Computed values

* Nb5Mo3 (P4/mmm): DFT (PBEsol) density of states within about 0.2 eV of the Fermi level 0.776 states/eV per atom